Calculated properties

r2SCAN+rVV10 run on Co1 K2 O3 (Cmcm) finished: ρ = 2.92 g cm⁻³, energy above the convex hull of competing phases = 38 meV atom⁻¹, E_coh = 4.06 eV per atom